LDA predicts that perovskite CaTiO<sub>3</sub>:Zr (7 Zr_Ti per 8 f.u.) (one quasi-random realization, no residual stress) (remark: not checked against measurements) has an excess energy over a mechanical mixture of 0.125 perovskite CaTiO<sub>3</sub> and 0.875 perovskite CaZrO<sub>3</sub> of 40.1 meV per formula unit.